Computed values

Within HSE06 on r2SCAN geometries, an In atom (bonded to 5 O; 3.79 Å from the defect) at an O vacancy holding one H (charge +1; as H on metal; the missing O was bonded to 2 Ga and 1 Zn; nearest metals Ga at 1.7 Å, Zn at 1.8 Å, Ga at 2.1 Å, Zn at 3.6 Å and In at 3.6 Å) in InGaZnO4 quenched into the amorphous state at 3 K ps⁻¹ (remark: such values missed their lab check, which had only other elements; a learned potential made the glass; includes a lasting rearrangement of the glass) is found to have an indium-115 quadrupolar coupling C_Q of 144 MHz.